Relaxed structures from a DFT study of interstitial C at the C core of the 90° Shockley partial in SiC (F-43m)

They can include metastable forms and reference structures, such as a clean host or a free molecule. Learned potentials proposed many of the starting structures, and made any amorphous part.

The defect in the perfect supercell (C289Si288, charge -2), relaxed in r2SCAN:
577
Lattice="16.0065 -15.0911 0 16.0065 15.0911 0 0 0 12.3218" pbc="T T T"
Si 16.017 -15.07 0.001
C 16.015 -13.188 0.001
Si 17.79 -12.569 0.002
C 12.45 -10.679 0.001
C 17.789 -10.685 0.002
Si 14.231 -10.056 0.002
Si 19.568 -10.059 0.002
C 8.89 -8.17 0.001
C 14.231 -8.172 0.002
C 19.569 -8.174 0.003
Si 10.671 -7.545 0.001
Si 16.011 -7.546 0.002
Si 21.353 -7.545 0.001
C 10.671 -5.661 0.001
C 16.01 -5.661 0.002
C 21.348 -5.657 0.005
Si 7.11 -5.033 0.001
Si 12.451 -5.036 0.001
Si 17.791 -5.032 0.002
C 7.111 -3.15 0.001
C 12.451 -3.152 0.002
C 17.788 -3.146 0.001
C 23.124 -3.128 0.002
C 28.506 -3.026 0.007
Si 3.551 -2.52 0.001
Si 8.89 -2.526 0.001
Si 14.231 -2.525 0.002
Si 19.569 -2.515 0
C 3.55 -0.637 0.002
C 8.89 -0.644 0.002
C 14.231 -0.642 0.001
C 19.565 -0.628 0
C 30.255 -0.584 0.001
Si 5.327 -0.015 0.001
Si 10.671 -0.021 0.002
Si 16.008 -0.006 0.001
Si 21.344 0.004 -0.001
C 5.321 1.862 0.002
C 10.671 1.857 0.002
C 16.006 1.88 0.001
C 21.341 1.892 0
C 26.676 1.907 0
Si 7.096 2.475 0.002
Si 12.454 2.478 0.003
Si 17.783 2.513 0
Si 23.118 2.526 -0.001
Si 28.456 2.527 0
C 7.078 4.338 0.003
C 12.454 4.353 0.003
C 17.782 4.4 0
C 23.117 4.411 0
Si 8.849 4.921 0.003
Si 14.222 5.015 0.001
Si 19.559 5.031 0
Si 24.897 5.037 0
C 8.82 6.753 0.013
C 14.224 6.903 0.002
C 19.558 6.917 0.001
Si 15.997 7.542 0.001
Si 21.337 7.547 0.001
C 16 9.43 0.001
C 21.337 9.431 0.001
Si 17.777 10.059 0.001
Si 12.515 10.202 0.025
C 17.781 11.946 0.001
Si 14.256 12.633 0.003
C 10.715 10.009 0.073
Si 15.121 -12.566 1.542
C 15.12 -10.682 1.542
C 20.451 -10.694 1.544
Si 11.56 -10.054 1.542
Si 16.9 -10.058 1.542
C 11.561 -8.17 1.542
C 16.9 -8.173 1.542
C 22.238 -8.178 1.542
Si 8 -7.543 1.541
Si 13.341 -7.545 1.542
Si 18.681 -7.545 1.542
C 8.001 -5.66 1.542
C 13.341 -5.662 1.542
C 18.678 -5.659 1.542
C 24.04 -5.654 1.528
Si 9.78 -5.034 1.542
Si 15.121 -5.034 1.542
Si 20.459 -5.03 1.54
C 9.781 -3.151 1.542
C 15.12 -3.15 1.542
C 4.442 -3.147 1.542
C 20.456 -3.141 1.541
Si 6.22 -2.522 1.542
Si 11.561 -2.526 1.543
Si 16.899 -2.519 1.541
Si 22.237 -2.507 1.54
Si 27.57 -2.468 1.549
C 0.89 -0.624 1.542
C 6.221 -0.639 1.542
C 11.562 -0.645 1.543
C 16.897 -0.633 1.541
C 22.231 -0.619 1.541
C 27.568 -0.588 1.545
Si 2.667 0 1.542
Si 8 -0.016 1.544
Si 13.342 -0.018 1.543
Si 18.675 -0.001 1.54
Si 24.008 0.019 1.541
Si 29.349 0.022 1.54
C 2.667 1.886 1.542
C 7.998 1.863 1.544
C 13.343 1.862 1.546
C 18.673 1.886 1.54
C 24.006 1.905 1.541
C 29.348 1.905 1.542
Si 4.444 2.51 1.542
Si 9.781 2.48 1.546
Si 15.116 2.506 1.542
Si 20.451 2.518 1.54
Si 25.786 2.528 1.541
C 9.78 4.353 1.548
C 15.115 4.392 1.542
C 20.45 4.405 1.54
C 25.787 4.413 1.541
Si 6.224 5.02 1.54
Si 16.891 5.028 1.541
Si 22.227 5.036 1.54
C 16.89 6.915 1.541
C 22.227 6.921 1.541
Si 8.024 7.526 1.535
Si 13.326 7.534 1.529
Si 18.667 7.545 1.541
C 13.337 9.431 1.539
C 18.669 9.431 1.541
Si 15.117 10.061 1.543
Si 20.447 10.059 1.541
C 15.121 11.955 1.542
Si 16.896 12.578 1.543
Si 25.776 -4.888 1.609
C 25.767 -3.026 1.586
Si 11.574 4.954 1.567
C 11.578 6.822 1.574
Si 16.006 -15.088 3.081
C 16.007 -13.201 3.082
Si 17.786 -12.575 3.082
C 12.45 -10.68 3.083
C 17.786 -10.689 3.083
Si 14.23 -10.057 3.082
Si 19.566 -10.062 3.083
C 8.89 -8.169 3.082
C 14.231 -8.173 3.082
C 19.568 -8.175 3.083
Si 10.67 -7.545 3.082
Si 16.011 -7.547 3.082
Si 21.351 -7.547 3.079
C 10.671 -5.661 3.082
C 16.01 -5.662 3.082
C 21.35 -5.658 3.079
Si 7.111 -5.032 3.082
Si 12.451 -5.035 3.083
Si 17.79 -5.032 3.081
Si 23.132 -5.03 3.074
C 12.451 -3.152 3.083
C 7.112 -3.148 3.082
C 17.788 -3.146 3.081
C 23.121 -3.134 3.084
C 28.454 -3.134 3.081
Si 3.555 -2.516 3.083
Si 8.892 -2.523 3.083
Si 14.231 -2.525 3.082
Si 19.567 -2.515 3.08
Si 24.886 -2.457 3.106
C 3.556 -0.63 3.083
C 8.892 -0.641 3.084
C 14.232 -0.642 3.083
C 19.564 -0.628 3.08
C 24.887 -0.582 3.097
C 30.234 -0.621 3.08
Si 5.335 -0.004 3.082
Si 10.673 -0.018 3.085
Si 16.008 -0.006 3.081
Si 21.342 0.005 3.08
Si 26.673 0.023 3.085
C 5.335 1.881 3.082
C 10.674 1.863 3.088
C 16.008 1.88 3.082
C 21.34 1.893 3.08
C 26.675 1.907 3.084
Si 7.114 2.506 3.082
Si 12.457 2.484 3.091
Si 17.784 2.514 3.081
Si 23.117 2.527 3.081
Si 28.456 2.526 3.083
C 7.115 4.393 3.082
C 12.461 4.358 3.1
C 17.782 4.4 3.081
C 23.116 4.412 3.081
Si 8.897 5.016 3.081
Si 14.227 5.021 3.083
Si 19.559 5.032 3.08
Si 24.896 5.038 3.082
C 8.896 6.904 3.083
C 14.221 6.913 3.079
C 19.559 6.918 3.081
Si 10.666 7.534 3.069
Si 15.998 7.544 3.081
Si 21.337 7.548 3.081
C 10.668 9.432 3.077
C 16.005 9.433 3.084
C 21.338 9.433 3.081
Si 12.444 10.067 3.076
Si 17.781 10.061 3.083
C 17.785 11.948 3.083
Si 14.226 12.581 3.08
Si 15.117 -12.573 4.622
C 15.118 -10.687 4.622
C 20.455 -10.692 4.623
Si 11.559 -10.056 4.622
Si 16.898 -10.061 4.623
C 11.56 -8.171 4.622
C 16.9 -8.175 4.623
C 22.236 -8.177 4.623
Si 7.999 -7.542 4.622
Si 13.34 -7.546 4.622
Si 18.68 -7.547 4.622
C 8.001 -5.658 4.622
C 13.341 -5.663 4.622
C 18.679 -5.66 4.621
C 24.011 -5.659 4.62
Si 9.781 -5.033 4.623
Si 15.12 -5.036 4.622
Si 20.46 -5.03 4.62
Si 25.788 -5.029 4.623
C 15.121 -3.153 4.621
C 4.445 -3.144 4.623
C 9.782 -3.15 4.623
C 20.452 -3.143 4.621
C 25.784 -3.133 4.623
Si 6.223 -2.517 4.623
Si 11.562 -2.525 4.623
Si 16.898 -2.519 4.621
Si 22.23 -2.51 4.622
Si 27.562 -2.508 4.622
C 0.888 -0.627 4.622
C 6.224 -0.632 4.623
C 11.563 -0.642 4.625
C 16.898 -0.634 4.621
C 22.227 -0.62 4.622
C 27.563 -0.618 4.621
Si 2.666 0 4.622
Si 8.003 -0.006 4.623
Si 13.344 -0.016 4.625
Si 18.674 0 4.62
Si 24.001 0.027 4.628
Si 29.342 0.005 4.622
C 2.668 1.886 4.622
C 8.004 1.879 4.623
C 13.346 1.865 4.628
C 18.673 1.887 4.62
C 24.002 1.909 4.626
C 29.344 1.893 4.622
Si 4.447 2.514 4.622
Si 9.784 2.506 4.624
Si 15.118 2.508 4.622
Si 20.45 2.52 4.62
Si 25.784 2.528 4.624
C 9.784 4.392 4.624
C 15.118 4.395 4.623
C 20.45 4.406 4.62
C 25.785 4.413 4.622
Si 6.229 5.028 4.623
Si 11.563 5.021 4.623
Si 16.893 5.029 4.622
Si 22.226 5.039 4.62
C 11.559 6.912 4.617
C 16.892 6.916 4.621
C 22.227 6.923 4.621
Si 8.01 7.544 4.622
Si 13.334 7.545 4.62
Si 18.669 7.547 4.621
C 13.335 9.435 4.62
C 18.672 9.433 4.622
Si 15.111 10.062 4.622
Si 20.449 10.062 4.622
C 15.115 11.951 4.622
Si 16.892 12.577 4.622
Si 16.004 -15.09 6.162
C 16.006 -13.203 6.162
Si 17.786 -12.576 6.163
C 12.449 -10.685 6.162
C 17.787 -10.69 6.163
Si 14.229 -10.06 6.162
Si 19.568 -10.062 6.164
C 8.89 -8.168 6.162
C 14.23 -8.175 6.162
C 19.568 -8.175 6.163
Si 10.67 -7.544 6.162
Si 16.01 -7.548 6.162
Si 21.35 -7.546 6.165
C 10.671 -5.661 6.162
C 16.009 -5.663 6.162
C 21.345 -5.659 6.161
Si 7.111 -5.03 6.162
Si 12.451 -5.036 6.162
Si 17.789 -5.033 6.161
Si 23.125 -5.028 6.163
C 12.452 -3.153 6.162
C 7.113 -3.145 6.162
C 17.786 -3.147 6.161
C 23.118 -3.138 6.159
C 28.453 -3.138 6.163
Si 3.554 -2.515 6.162
Si 8.892 -2.52 6.162
Si 14.233 -2.527 6.161
Si 19.564 -2.515 6.161
Si 24.896 -2.504 6.161
C 3.556 -0.629 6.162
C 8.893 -0.635 6.163
C 14.235 -0.646 6.16
C 19.561 -0.627 6.16
C 24.892 -0.613 6.159
C 30.232 -0.624 6.162
Si 5.335 -0.002 6.163
Si 10.674 -0.009 6.163
Si 16.01 -0.007 6.161
Si 21.338 0.006 6.16
Si 26.673 0.009 6.162
C 5.337 1.884 6.163
C 10.674 1.876 6.163
C 16.01 1.879 6.161
C 21.338 1.894 6.16
C 26.674 1.897 6.161
Si 7.117 2.512 6.163
Si 12.454 2.503 6.161
Si 17.785 2.514 6.161
Si 23.113 2.533 6.161
Si 28.454 2.52 6.162
C 7.117 4.398 6.164
C 12.452 4.391 6.161
C 17.785 4.401 6.161
C 23.114 4.416 6.161
Si 8.897 5.027 6.166
Si 14.227 5.028 6.161
Si 19.561 5.033 6.161
Si 24.895 5.039 6.161
C 8.896 6.915 6.166
C 14.225 6.915 6.162
C 19.559 6.919 6.162
Si 10.676 7.544 6.165
Si 16.001 7.545 6.162
Si 21.337 7.549 6.162
C 10.671 9.434 6.156
C 16.004 9.433 6.162
C 21.338 9.434 6.162
Si 12.447 10.062 6.165
Si 17.78 10.061 6.162
C 17.782 11.948 6.162
Si 14.224 12.579 6.163
Si 15.116 -12.573 7.703
C 15.118 -10.687 7.702
C 20.456 -10.691 7.704
Si 11.559 -10.056 7.702
Si 16.898 -10.061 7.703
C 11.56 -8.171 7.702
C 16.899 -8.175 7.703
C 22.238 -8.175 7.706
Si 7.999 -7.542 7.702
Si 13.34 -7.547 7.702
Si 18.679 -7.547 7.704
C 8.001 -5.658 7.702
C 13.341 -5.663 7.702
C 18.675 -5.66 7.701
C 24.013 -5.653 7.704
Si 9.78 -5.034 7.702
Si 15.121 -5.036 7.703
Si 20.454 -5.031 7.701
Si 25.795 -5.016 7.695
C 9.782 -3.15 7.702
C 15.121 -3.152 7.702
C 4.444 -3.144 7.702
C 20.451 -3.142 7.699
C 25.781 -3.126 7.694
Si 6.222 -2.517 7.702
Si 11.562 -2.525 7.702
Si 16.899 -2.52 7.702
Si 22.229 -2.507 7.697
Si 27.561 -2.508 7.705
C 0.888 -0.627 7.702
C 6.224 -0.632 7.702
C 11.563 -0.644 7.7
C 16.898 -0.634 7.702
C 22.226 -0.618 7.697
C 27.563 -0.618 7.701
Si 2.666 0 7.703
Si 8.003 -0.005 7.703
Si 13.344 -0.02 7.697
Si 18.674 -0.001 7.702
Si 24.002 0.023 7.694
Si 29.341 0.005 7.703
C 2.668 1.886 7.703
C 8.004 1.88 7.703
C 13.348 1.858 7.691
C 18.673 1.886 7.702
C 24.002 1.908 7.695
C 29.344 1.893 7.702
Si 4.447 2.514 7.704
Si 9.784 2.507 7.704
Si 15.119 2.507 7.699
Si 20.45 2.519 7.701
Si 25.783 2.527 7.699
C 9.785 4.393 7.705
C 15.12 4.394 7.699
C 20.449 4.406 7.702
C 25.785 4.412 7.7
Si 6.23 5.03 7.706
Si 11.564 5.022 7.702
Si 16.893 5.029 7.701
Si 22.226 5.038 7.702
C 11.559 6.912 7.708
C 16.892 6.916 7.702
C 22.227 6.923 7.702
Si 8.013 7.549 7.714
Si 13.332 7.546 7.706
Si 18.668 7.547 7.702
C 13.339 9.435 7.707
C 18.669 9.433 7.703
Si 15.111 10.062 7.704
Si 20.447 10.061 7.703
C 15.114 11.951 7.704
Si 16.891 12.577 7.703
Si 16.005 -15.087 9.243
C 16.007 -13.201 9.242
Si 17.785 -12.575 9.243
C 12.45 -10.681 9.241
C 17.786 -10.689 9.243
Si 14.23 -10.058 9.242
Si 19.566 -10.062 9.244
C 8.89 -8.169 9.242
C 14.23 -8.173 9.243
C 19.568 -8.176 9.244
Si 10.67 -7.545 9.242
Si 16.011 -7.547 9.243
Si 21.351 -7.546 9.248
C 10.671 -5.661 9.242
C 16.01 -5.662 9.243
C 21.338 -5.659 9.237
Si 7.11 -5.032 9.242
Si 12.451 -5.036 9.242
Si 17.79 -5.033 9.243
Si 23.113 -5.018 9.243
C 12.451 -3.153 9.242
C 7.111 -3.149 9.242
C 17.788 -3.146 9.243
C 23.114 -3.128 9.232
C 28.454 -3.129 9.245
Si 3.554 -2.517 9.242
Si 8.891 -2.524 9.242
Si 14.232 -2.526 9.242
Si 19.567 -2.516 9.242
Si 24.886 -2.47 9.22
C 3.556 -0.63 9.242
C 8.891 -0.642 9.241
C 14.231 -0.642 9.241
C 19.564 -0.628 9.242
C 24.887 -0.588 9.223
C 30.234 -0.62 9.243
Si 5.335 -0.004 9.243
Si 10.672 -0.019 9.239
Si 16.008 -0.007 9.242
Si 21.343 0.005 9.24
Si 26.671 0.019 9.239
C 5.335 1.882 9.243
C 10.674 1.859 9.237
C 16.007 1.88 9.241
C 21.34 1.893 9.241
C 26.675 1.905 9.239
Si 7.115 2.508 9.245
Si 12.46 2.473 9.227
Si 17.784 2.513 9.242
Si 23.117 2.526 9.239
Si 28.455 2.525 9.241
C 12.469 4.337 9.211
C 7.117 4.395 9.246
C 17.782 4.4 9.242
C 23.116 4.412 9.241
Si 14.226 5.019 9.238
Si 19.559 5.032 9.242
Si 24.896 5.037 9.241
C 14.223 6.912 9.245
C 19.559 6.918 9.242
Si 15.997 7.544 9.243
Si 21.337 7.548 9.242
C 15.998 9.433 9.246
C 21.337 9.433 9.242
C 10.683 9.454 9.216
Si 12.438 10.076 9.246
Si 17.777 10.061 9.244
C 17.783 11.948 9.242
Si 14.223 12.583 9.246
Si 8.899 5.023 9.251
C 8.901 6.914 9.255
Si 10.676 7.546 9.274
C 25.76 -3.069 10.735
Si 11.583 4.922 10.745
C 11.606 6.753 10.725
Si 15.119 -12.568 10.783
C 15.12 -10.683 10.783
C 20.451 -10.694 10.783
Si 11.56 -10.055 10.782
Si 16.899 -10.058 10.783
C 11.56 -8.171 10.782
C 16.9 -8.173 10.783
C 22.24 -8.177 10.787
Si 8 -7.544 10.782
Si 13.341 -7.545 10.783
Si 18.681 -7.545 10.784
C 8 -5.66 10.783
C 13.341 -5.662 10.783
C 18.679 -5.659 10.784
C 23.981 -5.636 10.779
Si 9.78 -5.034 10.783
Si 15.121 -5.035 10.783
Si 20.461 -5.03 10.784
Si 25.771 -5 10.755
C 9.781 -3.152 10.783
C 15.12 -3.15 10.783
C 4.442 -3.148 10.783
C 20.456 -3.142 10.782
Si 6.22 -2.522 10.783
Si 11.561 -2.527 10.782
Si 16.899 -2.519 10.783
Si 22.237 -2.509 10.78
Si 27.555 -2.485 10.778
C 0.89 -0.625 10.782
C 6.22 -0.64 10.783
C 11.562 -0.645 10.782
C 16.897 -0.633 10.782
C 22.232 -0.619 10.78
C 27.565 -0.597 10.778
Si 2.666 -0.001 10.782
Si 7.999 -0.018 10.782
Si 13.342 -0.018 10.782
Si 18.675 -0.001 10.782
Si 24.009 0.019 10.776
Si 29.345 0.018 10.783
C 2.667 1.886 10.783
C 7.997 1.861 10.782
C 13.342 1.861 10.779
C 18.673 1.886 10.782
C 24.006 1.905 10.779
C 29.347 1.903 10.781
Si 4.444 2.51 10.783
Si 9.779 2.477 10.779
Si 15.116 2.505 10.781
Si 20.451 2.518 10.781
Si 25.786 2.528 10.781
C 9.78 4.347 10.779
C 15.115 4.392 10.781
C 20.449 4.405 10.782
C 25.786 4.413 10.781
Si 6.225 5.024 10.786
Si 16.89 5.028 10.782
Si 22.227 5.036 10.782
C 16.89 6.914 10.783
C 22.227 6.921 10.782
Si 8.033 7.547 10.803
Si 13.32 7.526 10.794
Si 18.667 7.545 10.783
C 13.312 9.437 10.802
C 18.669 9.431 10.783
Si 15.102 10.061 10.786
Si 20.446 10.059 10.783
C 15.118 11.955 10.785
Si 16.894 12.578 10.782
C 10.422 8.744 11.897
Si 23.131 -5.015 12.316
Si 24.901 -2.485 12.311
C 24.895 -0.597 12.32
Si 26.676 0.023 12.32
Si 10.661 7.119 12.305
